Computed values

Crystal; System; Method; Remark; Transition state (TS) energy with the non-interacting neutral passivated defect and H2S gas molecule as the reference [eV]
a Si dangling bond (backed by one Ge, one O and one Si) near the interface of HfO2/SiO2 on Si0.75Ge0.25(001) strained to Si; 0.6 Å into the Si0.75Ge0.25 from interface 1, the upper (001) face of Si0.75Ge0.25 against SiO2, total charge 0, reaction: Si-H + H2S → Si-SH + H2; r²SCAN+rVV10; "one path at one site in one model; an end point may not be fully relaxed; not checked against measurements"; 2.14